Simulation summary

## Mo<sub>2</sub>C (space group Pbcn), interstitial B diffusion
RPBE on rescaled r2SCAN geometries results
remark: not checked against measurements
activation energy for migration in the (010) plane neglecting zero-point energy: 2.43 eV
ZPE-corrected (010) in-plane migration barrier (ZPE from r2SCAN): 2.42 eV